Calculated properties

Y on Si's site in diamond cubic Si in Fd-3m (net spin 0 μB at charge +1 and 1 μB at charge 0) was studied in HSE (remark: other motions may carry the capture; such barriers missed their lab check, and real ones can be far lower), where its nonradiative electron capture barrier in the Marcus approximation, charge state +1 before capture equals 0.51 eV.
As at an interstitial site (As_{i}) in anatase (titanium dioxide) was studied in r²SCAN (remark: this charge state isn't settled), where its r_min(As–O), charge state q = +1 equals 1.83 Å.
A complex of the O vacancy and the Si vacancy (V_{O}–V_{Si}) in zircon (ZrSiO4) (in its lowest form at each charge) was studied in HSE (remark: not checked against measurements), where its formation enthalpy change ΔHf of the defect (q = -2, EF = E_VBM) at -1.5% hydrostatic volumetric strain equals 122 meV, its formation enthalpy change ΔHf of the defect (q = -2, EF = E_VBM) at +1.5% hydrostatic volumetric strain equals -159 meV, its E_form(ε_biax = -2%) − E_form(ε_biax = 0), (001) plane, q = -2, EF = EV equals 129 meV, its E_form(ε_biax = +2%) − E_form(ε_biax = 0), (001) plane, q = -2, EF = EV equals -287 meV, its change in defect formation energy at -1% strain under uniaxial stress along [100] for charge state -2, most favorable orientation, Fermi level at the VBM equals -2 meV and its change in defect formation energy at +1% strain under uniaxial stress along [100] for charge state -2, most favorable orientation, Fermi level at the VBM equals -100 meV.
Within PBE0-D3(BJ)/SMD//B3LYP-D4, the oxidation of SiH(GeH3)2–GeH3 (SiGe model cluster) at the Si–Ge bond by CH3COOOH(aq) (3 further explicit waters, etchant at 1 mol/L, multistep oxidation) (remark: this method missed its lab check) is found to have a ΔGRC relative to isolated reactants (T = 25 °C) of 21.8 kJ/mol, a Gibbs activation energy ΔG‡ of TS1 measured from the separate reactants (2 H transfers with formation of the Si-O bond, 25 °C) of 92.9 kJ/mol, a free energy of the adduct intermediate relative to the isolated reactants at 25 °C of 91.5 kJ/mol, a Gibbs energy of the second transition state relative to the separated reactants (Ge-O forms, Si-Ge breaks, O-O breaks and 2 H transfers, 25 °C) of 106.7 kJ/mol and a product-complex free energy at 25 °C, referenced to the free reactants of -370.3 kJ/mol.